Zn3AuPdIrZr3 in P-6
functional: r2SCAN
abs. cross section per particle volume (small sphere in water, 400–700 nm): 14 μm²/μm³
abs. cross section per particle volume (small sphere in water, 700–1350 nm): 5.4 μm²/μm³

PuThBr6 in R-3
functional: r2SCAN+rVV10
calculated Eg^dir: 0.43 eV
calculated Eg^SOC: 0.23 eV

Cu3AsO4 in P-43m
functional: r2SCAN
unscreened Drude plasma frequency ħω_p: 1.51 eV
lowest bulk plasmon energy: 14.78 eV
αs (opaque sample): 80 %
visible light transmittance of a 10 nm film: 71 %
average imaginary part of the interband relative permittivity (800–2500 nm): 4.7

LaGaI in P-3m1
functional: HSE06
calculated Eg^SOC: 0.00 eV

AlAuNb4 in Cmmm
functional: r2SCAN
elastic stiffness C11: 220 GPa
elastic stiffness C12: 148 GPa
elastic stiffness C13: 125 GPa
elastic stiffness C22: 258 GPa
elastic stiffness C23: 134 GPa
elastic stiffness C33: 231 GPa

Pb2Cs3Br9 in P-3m1
functional: r2SCAN+rVV10
L*: 36
a* value: 9
yellowness (b*): -17
colour coordinate C* (CIELAB): 19

PoO4Se in Ima2
functional: r2SCAN
conduction-band effective mass: 0.47 m_e

C15H18ClNO2 in P-1
functional: r2SCAN+rVV10
calculated energy band gap: 3.53 eV

Pt3PdZr4 in Pm
functional: r2SCAN
elastic stiffness C46: 1.5 GPa

Sr2Pd3AgZn4 in P-4m2
functional: r2SCAN
(ρλ)_max (worst transport axis): 27.2 ×10⁻¹⁶ Ω m²

Zr2FeAg in P4/mmm
functional: r2SCAN
largest sphere-integrated spin magnetisation: 1.94 Bohr magnetons

Na4FeI6F in F-43m
functional: r2SCAN+U+rVV10
average spin moment per Fe atom including induced moments: 5 Bohr magnetons